Calculated properties

When a neutral V-on-Ta antisite in TaVRh6 (space group P4/mmm) (32-atom cell, from the pure elements) is calculated with r2SCAN+SOC (remark: doubtful: it includes the strain energy of another functional's geometry), the formation enthalpy is 0.93 eV.
When Cs2CoS2F (space group P-3m1) is calculated with PBEsol, the calculated max. energy gap near E$_{F}$ is 0.826 eV and the calculated HOMO-LUMO gap is 0.826 eV.
When InAl$_{3}$Ga$_{2}$Te$_{3}$Se$_{3}$ (space group Cm, #8) is calculated with PET-OMAD-S+D3(BJ) (machine-learned potential), the enthalpy of formation is -0.38 eV/atom.
We ran HSE06 on the (101) facet of RhAuIn$_{4}$ (space group P4/mmm, #123) (t$_{film}$ = 3.7 Å) and found that its calculated energy band gap is 0.00 eV.
When CrCoPt$_{2}$ (space group I4/mmm, #139) is calculated with PBEsol (remark: not the ground state), the enthalpy of formation is -0.13 eV/atom.
When the (110) facet of La$_{2}$Rh$_{2}$Au (space group Cmmm, #65) (t$_{film}$ = 3.8 Å) is calculated with r2SCAN, the N(E) within ~0.2 eV of E$_{F}$ is 0.653 states/eV per atom.
When ordered ScAgHf$_{0.5}$Zr$_{0.5}$S$_{4}$ (space group C2/m, #12) is calculated with MGGAC, the CBM effective mass is 0.47 m_0.
When the Au$_{\mathrm{Rh}}$ defect in Zr$_{4}$RhCu$_{3}$ (space group R-3m, #166) (site fraction 1/4) is calculated with optB88-vdW (remark: doubtful: it includes the strain energy of another functional's geometry), the substitution energy E$_{sub}$ is 0.94 eV.
We ran r2SCAN on Sr2Cu3O5 (space group Cmmm) and found that its enthalpy of formation is -1.71 eV/atom.
When Mg$_{3}$Y$_{3}$IrZn$_{2}$ (space group P31m, #157) is calculated with PBEsol, the N(E) within ~0.4 eV of E$_{F}$ is 0.960 states/eV per atom.
When the (001) facet of InAs (space group P4$_{2}$/mnm, #136) (t$_{film}$ = 6.5 Å) is calculated with HSE06, the surface energy per unit area is 0.54 J/m^2. In experiments on InAs (F-43m), the surface energy is 0.43 J/m² (single crystal, (110) face, indentation).
When IrCoSi (space group P4/nmm, #129) is calculated with HLE17 (remark: doubtful: a missing or small moment may come from starting with too little spin, or none), the N(E) within ~0.4 eV of E$_{F}$ is 1.070 states/eV per atom.